CoPaF<sub>6</sub> (space group R-3, rhombohedral)
functional: r²SCAN+U
mean Bader charge (Co): 1.59 e
mean Bader charge (Pa): 2.94 e
mean Bader charge (F): -0.75 e